Simulation summary

Task: estimate the r²SCAN on r²SCAN+rVV10 geometries result for an m-Hf0.5Zr0.5O2 (001) slab in vacuum (P21/c, 8 cation layers) (layered Hf/Zr ordering, 2 adsorbed H2O per face, 27 Å² surface cell) (remark: not checked against measurements; sensitive to the arrangement of H).
Answer: magnitude of the vacuum-level offset between the two faces 0.31 eV

Task: estimate the DFT-PBEsol result for the anatase polymorph of TiO2 with 1 O-site vacancy and substitution of 2 Ti by Al per 8 formula units (lowest arrangement found, (101) film at -2% biaxial strain, space group P-1, the ideal anatase cell's axes) (remark: not checked against measurements; the anatase cell is partly reconstructed; functionals give different space groups; for one orientation of the dopants).
Answer: unit-cell dimension a 3.431 Å, lattice constant b 3.573 Å, length of lattice vector c 10.399 Å, cell volume per formula unit 31.09 Å³ and largest deviation of α, β or γ from 90° 12.4 degrees

Q: What does PBEsol ΔSCF on r²SCAN+rVV10 geometries give for a C atom (bonded to 2 H, N and C; one of 4 alike) of intact adsorbed SiH2(NEt2)2 on bare α-Al2O3(0001) (coverage 0.73 per nm²) (remark: not checked against measurements; partly dissociated, with a bond stretched by over 18%)?
A: The core-level C 1s binding-energy shift (relative to C bonded to 2 H, N and C in gaseous SiH2(NEt2)2) is -0.59 eV.

Q: What does r²SCAN+rVV10 give for tetragonal P42/nmc ZrO2 with Pr substituting 6.25% of the cation sites and charge-compensating vacancies on 1.56% of the O sites (unstressed, disorder represented by a single Zr30Pr2O63 quasirandom cell)?
A: The effective coordination number of praseodymium is 7.3, the mean Pr bond length is 2.386 Å, the effective coordination number of zirconium is 6.6, the mean Zr bond length is 2.153 Å, the effective coordination number of oxygen is 3.3 and the mean O bond length is 2.161 Å.

Task: estimate the rev-vdW-DF2 result for the reaction RhCp(CO)2* → Rh(cyclo[CCHCHCHCH])(CO)2* + H* on Si-terminated MnP-type RhSi(011) (axes b < a < c) (remark: this method missed its lab check).
Answer: forward barrier E_a,fwd, referenced to the adsorbed reactant 1.40 eV and TS energy vs. gas-phase reactant -0.57 eV

Q: What does transition-state theory on optB88-vdW//r²SCAN+rVV10 give for SiH3(NSi2H6) adsorbed on a full inhibitor layer of (dimethylamino)trimethylsilane (bound by SiMe3(NMe2) → SiC5H14N* + ½ H2; 2.0 per nm²), less one molecule per cell, on bare W(110) (1.48 nm² cell, gas at 10 Pa) (remark: not checked against measurements; with estimated vibrations)?
A: The log10 of the equilibrium site occupancy (fraction of sites) by the intact molecule at 250 °C, neglecting reactions is 0.0.

Q: What does RPBE on r²SCAN geometries give for an extra W atom in amorphous Ru72B28 (relaxed from the largest voids, mean over sites) (remark: the same calculation in r2SCAN missed its lab check; a learned potential made the glass; single hops understate the barrier to diffusion)?
A: The lowest barrier for a single hop is 1.80 eV.

Task: estimate the ωB97M-V/SMD//B3LYP-D4 with 12 explicit outer waters result for the aqueous half-reaction [MoOCl(OH)2(H2O)2] + e⁻ ⇌ [MoCl(OH)4(H2O)]⁻ (remark: the method's mean absolute error on like measurements is 0.19 V).
Answer: standard half-cell reduction potential versus SHE -0.36 V

Q: What does LC-ωPBE-D3(BJ)/SMD//B3LYP-D4 give for Si-Si bond cleavage in SiH2(OH)-SiH3 (a cluster model of silicon) by HF in aqueous solution (3 additional explicit H₂O, etchant at 1 mol L⁻¹, associative reaction path) (remark: this method missed its lab check)?
A: The free energy of activation ΔG_act (25 °C, max. rise from reactants or any prior minimum) is 99.1 kJ mol⁻¹ and the decadic logarithm of the Eyring–Polanyi rate per bond in s⁻¹ at 25 °C with etchant at 1 mol dm⁻³ is -4.6.

Q: What does DFT-HSE06 give for near-interfacial oxygen vacancy in the Si4O5N2/Si(001) system (0.3 Å into the amorphous Si4O5N2 from interface 1, total charge 0, reaction: Si-Si + NH3 → Si-NH2 + H-Si) (remark: one path at one site in one model; an end point may not be fully relaxed; the path dips below its start; not checked against measurements)?
A: The initial-state energy relative to the isolated neutral site and gas-phase NH3 is 0.02 eV.

Q: What does a mean-field microkinetic model on optB88-vdW//rev-vdW-DF2 (worse than guessing on published processes) give for thermal ALD of CoSi on Co/Si-terminated CoSi(100) from Co(acac)2, then SiH2I2 (doses: 10 Pa for 2 s then 100 Pa for 10 s, with 5 s purges, acac: acetylacetonate) (remark: this model missed its lab check; growth from the precursor alone may be false; the model has no sink for the precursor's carbon, so any that stays limits growth; some by-products' volatility is assumed; no growth of CoSi, with solid SiO2 favoured; that may be false, as this functional puts deposition too far uphill; not yet steady)?
A: The net GPC (Co, 100 °C) is 0.00 atoms/nm² and the net GPC (Si, 100 °C) is 0.00 atoms/nm².

Q: What does r²SCAN+rVV10 give for layered hexagonal (held flat) AlN with Ca on 16.7% of the cation sites and Ti on 16.7% of the cation sites (stress-free, one quasi-random Al32Ca8Ti8N48 cell)?
A: The V per cation is 21.97 Å³ and the c/a ratio is 1.258.